Simulation summary

[r2SCAN] C4 Nb1 Ta2 Ti1 in P4/mmm, (1 1 0)-oriented surface, thickness t = 11.0 Å: surface energy = 1.70 J/m^2
[N12] SrMgPd2 in R-3m, (11-20) surface, 4.5 Å film: surface energy = 0.95 J/m^2